DFT results

We ran r2SCAN meta-GGA on RbCr2PaO8 [C2/m] and found that its heat of formation is -2.5 eV/atom.